Q: What does r²SCAN on r²SCAN+rVV10 geometries give for a surface Ir atom (bonded to 9 Ir, and to Cl and W of the adsorbate; 0.2 Å above the adsorbate-free surface's top heavy atom; one of 2 alike) beside reacted WCl6 (split into Cl5W (on Ir) and Cl (on Ir)) on bare Ir(111) (coverage 0.98 per nm²) (remark: other products may be lower)?
A: The Bader charge of Ir (ground state) is -0.01 e and the Bader charge of Ir (with the core hole, counting its charge) is -0.16 e.